Calculated properties

DFT-r2SCAN predicts that YMg₄Nb₃ (P4/mmm, #123) has a B_0 of 58 GPa.
DFT-r2SCAN gives Li2HfV6N9 (P63/mcm) a B_0 of 267 GPa.
r²SCAN+U predicts that CaNiO₂ (R-3m, #166) has a B_0 of 155 GPa.
r²SCAN+rVV10 gives P₄O₆Se (P2₁/c, #14) a B_0 of 12 GPa.
r²SCAN+rVV10 gives CuAu-ordered GaAlAs2 (P-4m2) a B_0 of 76 GPa.
DFT-r2SCAN gives Ba₂Ta₅Nb₁₀O₃₂ (P1, #1) a B_0 of 140 GPa.
r²SCAN+rVV10 predicts that Au2Bi3 (P63/mmc) has a B_0 of 81 GPa.
DFT-r2SCAN predicts that InGaS₂ (R3m, #160) has a B_0 of 23 GPa.
r²SCAN+rVV10 predicts that CdZn₃Sb₈ (P2₁, #4) has a B_0 of 45 GPa.
r²SCAN+rVV10 gives ZrPd2Be3 (P6/mmm) a B_0 of 161 GPa.
DFT-r2SCAN gives Sc₂MgTiB₄N₂ (P2/m, #10) a B_0 of 198 GPa.
DFT-r2SCAN gives Ti₃Ge (Cmcm, #63) a B_0 of 131 GPa.
r²SCAN+U predicts that Tl₃MnO₃ (P-1, #2) has a B_0 of 16 GPa.
r²SCAN+rVV10 gives CdI (P6₃/mmc, #194) a B_0 of 16 GPa.
r²SCAN+U predicts that pseudobrookite-type Ti₃O₅ has a B_0 of 186 GPa.
DFT-r2SCAN predicts that BN (P6₃/mmc, #194) has a B_0 of 130 GPa. In the lab, it shows a bulk modulus of 36.7 GPa (h-BN).
DFT-r2SCAN predicts that CdIn2GeN4 (I-4) has a B_0 of 151 GPa.
r²SCAN+rVV10 predicts that MgSi(BO3)F3 (R3) has a B_0 of 150 GPa.
DFT-r2SCAN gives beta-MoGe₂ (I4/mmm, #139) a B_0 of 177 GPa.
DFT-r2SCAN predicts that CaLaSiI3 (P-3m1) has a B_0 of 13 GPa.
r²SCAN+rVV10 gives Mg2HgSe3 (Cc) a B_0 of 51 GPa.
DFT-r2SCAN gives Nd₆WO₁₂ (R-3, #148) a B_0 of 142 GPa.
DFT-r2SCAN predicts that Ge31Si (P3m1) has a B_0 of 72 GPa.
DFT-r2SCAN gives Li₂Ge₂Te₃ (R-3m, #166) a B_0 of 41 GPa.